Calculated properties

rhombohedral In3N2P (R3), lead replacing indium (Pb_In) (site 3 of 4), on 1 of 12 sublattice sites by r2SCAN => total magnetization of the cell 0.999 μB, largest single-site spin moment (m_max) 0.158 μB
trigonal Te (P3_121), (0001) surface plane, film thickness 6.0 Å by r2SCAN => mean nearest-neighbor separation 3.115 Å, film thickness t from the outermost nuclear positions 3.252 Å, closest atom–atom distance 3.115 Å
tetragonal Rb2CdF2Cl2 (I4/mmm) by HISS => calculated minimum direct band gap 6.367 eV
tetragonal BaCu2P2 (P4/nmm), (100) surface plane, film thickness 8.5 Å by vdW-DF-cx (remark: doubtful: it includes the strain energy of another functional's geometry) => surface energy γ 1.16 J/m2
ZrNi4Ga (F-43m), neutral Zr-on-Ni antisite, 24-atom cell, from the pure elements by LDA (remark: doubtful: it includes the strain energy of another functional's geometry) => formation energy E_f 0.79 eV
tetragonal FrK2CrO4 (I-42m) by r2SCAN => lattice parameter a 6.413 Å, lattice constant c 7.849 Å, calculated density 4.292 g/cc, mean nearest-neighbor separation 2.129 Å, closest atom–atom distance 1.706 Å
trigonal ZnS (P3m1), iridium replacing zinc (Ir_Zn) (site 1 of 8), doped with 12.5% iridium by r2SCAN => lattice parameter a 3.751 Å, lattice constant c 25.24 Å, mean distance between the dopant and its 4 nearest neighbours 2.331 Å, ΔV/V (per-atom volumes) -1.839 %
EuHg3, film, in (0001) orientation,, ≈8-Å-thick layer by WC (remark: not the ground state) => near-Fermi-level density of states (DOS, window half-width ≈ 0.2 eV) 1.015 states/eV per atom, spin polarization around the Fermi energy 29.42 %, largest single-site spin moment (m_max) 6.847 μB
BaAuSbTe3 (P21/m), (010) surface, 8.9 Å film by HSEsol => calculated E_g 1.25 eV
orthorhombic Cs2AuBi (Cmcm), tellurium replacing bismuth (Te_Bi), on 1 of 8 sublattice sites by r2SCAN => lattice parameter a 11.82 Å, b-axis length 8.110 Å, lattice constant c 7.434 Å, mean distance between the dopant and its 2 nearest neighbours 2.963 Å, ΔV/V (per-atom volumes) -0.402 %
monoclinic ScIn2GaO6 (Cm), neutral interstitial hydrogen (H_i), 30-atom simulation cell by r2SCAN+rVV10 => calculated widest band gap in the vicinity of the Fermi level 2.599 eV, calculated energy separation between the highest filled and lowest empty states 0.000 eV
tetragonal CaB2C2 (I4/mcm) by PBEsol => m_h* (harmonic average over directions) 0.511 m_0, G_VRH 100.8 GPa, polycrystalline Young's modulus (Hill) 244.3 GPa, second-order elastic constant C11 443.8 GPa, second-order elastic constant C12 230.2 GPa, second-order elastic constant C13 20.38 GPa
monoclinic Ir4Si5 (P2_1/m), antimony replacing iridium (Sb_Ir) (next to 3 Ir and 7 Si), on 1 of 16 sublattice sites by HSE06 (remark: doubtful: it includes the strain energy of another functional's geometry) => ΔE_sub 5.48 eV
monoclinic HfPt4In (P2_1/m), cobalt replacing platinum (Co_Pt) (next to 3 Hf, 1 In and 8 Pt), on 1 of 16 sublattice sites by PET-OMat-S (machine-learned potential) => ΔE_sub 1.03 eV
monoclinic Zn4SnSi3P8 (C2) by PBEsol => cell volume per atom 19.6 Å³/atom
trigonal TiPt3Se8 (P-3m1), neutral titanium on the platinum site (Ti_Pt) (site 2 of 2), 36-atom simulation cell, with respect to the elemental phases by r2SCAN+D3(BJ) => formation energy E_f -1.86 eV
monoclinic Au3CuIn (P2_1/c) by PBEsol => wavenumber of the lowest-lying optical phonon at the Brillouin zone centre (negative if imaginary) 25.21 cm-1
orthorhombic OsGa2 (Fddd), neutral vacancy on the gallium sublattice (V_Ga), supercell size: 36 atoms, chemical potential limit: Ga-rich by PBEsol => formation energy E_f 2.85 eV
B-Ta2O5 (C2/c), Bi substituting for Ta, 1 in 8 by HSE06 => calculated widest band gap in the vicinity of the Fermi level 3.268 eV, calculated energy separation between the highest filled and lowest empty states 3.268 eV [lab value: undoped Ta2O5 (phase not stated): band gap 4.0 eV (approximate)]
Si2CGe (C2/m), (010) surface, 5.3 Å film by PBEsol => work function φ 4.60 eV
monoclinic FeCoP4 (P2/m), carbon replacing phosphorus (C_P) (next to 2 Co, 1 Fe and 1 P), on 1 of 16 sublattice sites by PBEsol+DMFT => largest screened d-shell local moment in the paramagnetic phase 0.217 μB, max. instantaneous d moment 1.593 μB
tetragonal MnIr3 (I4/mmm), neutral interstitial nitrogen (N_i), 32-atom simulation cell by r2SCAN+rVV10 => near-Fermi-level density of states (DOS, window half-width ≈ 0.4 eV) 0.821 states/eV per atom, spin polarization around the Fermi energy -1.42 %, total magnetization of the cell 0.904 μB, largest single-site spin moment (m_max) 3.479 μB
tetragonal Cs3H2F (I4/mmm), (110) surface plane, film thickness 12.2 Å by PBEsol => E_vac − E_VBM 3.02 eV
orthorhombic GaB4P5 (Imm2), neutral interstitial fluorine (F_i), 30-atom simulation cell, with respect to the elemental phases by r2SCAN => formation energy E_f 0.65 eV
orthorhombic MgTe2 (Pnnm), selenium replacing tellurium (Se_Te), on 1 of 32 sublattice sites by ωB97X => calculated widest band gap in the vicinity of the Fermi level 5.845 eV, calculated energy separation between the highest filled and lowest empty states 5.845 eV
monoclinic SbGaS2Te (Cc), (010) surface plane, film thickness 9.3 Å by PBEsol => surface energy γ 0.09 J/m2
tetragonal YZn2Al2 (I4/mmm), neutral interstitial neon (Ne_i), 25-atom simulation cell by r2SCAN => near-Fermi-level density of states (DOS, window half-width ≈ 0.4 eV) 0.254 states/eV per atom
tetragonal Sc2RuAgC (P4/mmm), silicon replacing carbon (Si_C), on 1 of 6 sublattice sites by r2SCAN+rVV10 => ΔE_sub 3.08 eV
MgZn6O7 (Cm), Ag substituting for Zn (site 3 of 6), 1 in 18 by r2SCAN+D3(BJ) => total magnetization of the cell 1 μB, largest single-site spin moment (m_max) 0.273 μB
orthorhombic KB2TaO6 (Pmn2_1) by DD-r2SCANH => calculated widest band gap in the vicinity of the Fermi level 7.106 eV, calculated energy separation between the highest filled and lowest empty states 7.106 eV
Cd5CuZnSTe6 (P1), far pair by mBEEF (remark: doubtful: it includes the strain energy of another functional's geometry) => defect–defect interaction energy (negative if attractive) -0.151 eV
tetragonal SrTiO3 (I4/mcm), W substituting for Sr, 1 in 8 by r2SCAN => total magnetization of the cell 4 μB